r²SCAN run on MnY2S4 (space group Fd-3m) (remark: doubtful: it includes the strain energy of another functional's geometry) finished: E_f = -2.0 eV/atom
PBEsol run on Ga3In5Ba2 (space group P-4m2) finished: E_f = -0.4 eV/atom
r²SCAN run on AgAuSnS2Te (space group Cc) (remark: doubtful: it includes the strain energy of another functional's geometry) finished: E_f = -0.2 eV/atom
PET-MAD-S 1.6 (machine-learned potential) run on MgCs2Br4 (space group I4/mmm) finished: E_f = -2.1 eV/atom